{"formula": "am-InGaZnO4", "case": "O atom (bonded to 1 In and 2 Ga; 2.61 Å from the defect) at an O vacancy holding two H (charge +2; as one H on metal and a hydroxyl; the missing O was bonded to 2 In, 1 Ga and 1 Zn; nearest metals In at 2.0 Å, Zn at 2.1 Å, Ga at 2.3 Å, In at 2.8 Å and Zn at 3.2 Å)", "xc": "r²SCAN", "remark": "not checked against measurements; a learned potential made the glass; without the cell's charged background, about 0.2 eV higher per unit of positive charge; with the core hole its sign may differ", "O 1s binding energy shift in the initial-state approximation, relative to the O mean in the pristine film [eV]": -0.14, "initial-state ΔBE(O 1s) vs. the same atom without the defect [eV]": 0.41}